DFT results

With BEEF-vdW on rev-vdW-DF2 geometries, we obtain for an ordered monolayer of the thiol C6H5F9S (R-SH → RS* + ½ H2, R = 1H,1H,2H,2H-perfluorohexyl) on bare (110)-oriented tantalum surface (3.26 × 10¹⁴ molecules/cm², 1 per cell) (remark: not checked against measurements) a reaction energy per molecule (from the uncoated surface and the gas, negative if favourable) of -3.16 eV and a work function of the uncoated surface of 4.99 eV.